First-principles data

* 4H-SiC, Cr_Si, 4H polytype, hexagonal (h) Si site, neutral, 2 unpaired electrons: HSE06 hybrid DFT (remark: from a small supercell, whose images affect the defect strongly) separation between the chromium atom and each of its 3 nearest carbon atoms 1.93 Å, force constant k of the Cr–C stretch (3 nearest C atoms) 10.8 eV/Å², d(Cr–C) for the 4th nearest C atom 1.95 Å, spring constant along the line from chromium to the 4th closest carbon atom 10.5 eV/Å²
* amorphous InGaZnO4 (cooled at 3 K/ps), O atom (bonded to 1 In and 2 Ga at 1.81 to 2.15 Å), defect-free, quenched sample 5: r2SCAN with semicore states (remark: such values missed their lab check; a learned potential made the glass) ¹⁷O quadrupolar coupling constant C_Q 5.18 MHz